Simulation summary

reaction Cu(hfac)(vtms)* → Cu(vtms)* + hfac* on Al-terminated θ-CuAl2(001) precovered with 5.5 C2H5 per nm², 1.83 nm² cell, hfac: hexafluoroacetylacetonate, vtms: vinyltrimethylsilane, SiC5H12 | optB88-vdW//rev-vdW-DF2 (remark: the same calculation in rev-vdW-DF2 missed its lab check on clean surfaces' barriers; the surface itself rearranges; the layer rearranges into a higher form than its reference, and a lower one may exist; no saddle was found on the path; it binds differently on the clean surface) | highest energy along the proposed pathway minus the clean-surface value, both relative to the gas phase: 3.56 eV
dissociation of adsorbed SiHCl3 into adsorbed SiHCl2 and Cl on Mo-covered, Si-terminated tetragonal MoSi2(112) (19.4 Mo nm⁻²), 1.24 nm² cell | rev-vdW-DF2 (remark: this method missed its lab check on clean surfaces' barriers; no saddle was found on the path; it binds differently on the clean surface; further bonds break past the saddle) | highest energy along the proposed pathway minus the clean-surface value, both relative to the gas phase: -1.06 eV